Simulation summary

compound; symmetry; functional; calculated direct band gap [eV]; calculated band gap with SOC [eV]; ρ_calc [g/cm^3]; formation energy with respect to competing phases [meV per atom]
KNa2GaO3; Pnma; r²SCANh; 4.18; 4.18; 3.36; -10